TaNb2Co3 (P4/mmm), W substituting for Nb, 1 in 8 / r²SCAN / a-axis lattice constant 3.069 angstrom / unit-cell parameter c 9.226 angstrom / average distance from the impurity site to the 8 nearest atoms 2.632 angstrom / volume change per atom -0.679 %
rhodium germanide (RhGe) (Pnma), (001)-oriented surface, 9.7 Å film / GGA-PBE / work function φ 4.48 eV
scandium aluminum indium nitride (Sc3Al2InN6) (Cm) / vdW-DF-cx (remark: doubtful: it includes the strain energy of another functional's geometry) / excess enthalpy over a mechanical mixture of C2/m ScInN2 and C2/m ScAlN2 25.77 meV atom⁻¹
ordered In0.25Ga0.75N (P3m1), neutral indium monovacancy (V_In), 32-atom cell, from the pure elements / RPBE+D3 (remark: doubtful: it includes the strain energy of another functional's geometry) / formation enthalpy 5.33 eV